Calculations on the initial uptake of MoCl5 with no inhibitor on TiN(111), with a full layer of NH in the places of the next N versus amorphous SiO2 with 4.1 OH per nm² (P_prec = 10 Pa) with transition-state theory on rev-vdW-DF2//r²SCAN+rVV10 (no better than guessing on published processes) (remark: this method missed its lab check on sticking probabilities; first steps on ideal surfaces, not a film's selectivity; one patch of a glass that a learned potential made; the limits are for a further step that takes 1 s or no time; the slab has a lower form; this approach missed its lab check on selectivity; uptake on NH-covered TiN may be too high; uptake on SiO2 may be too low) yield a lower limit of log10 of the uptake rate on NH-covered TiN over that on SiO2 (400 °C) of -0.2 and a upper limit of log10 of the uptake rate on NH-covered TiN over that on SiO2 (400 °C) of 2.5.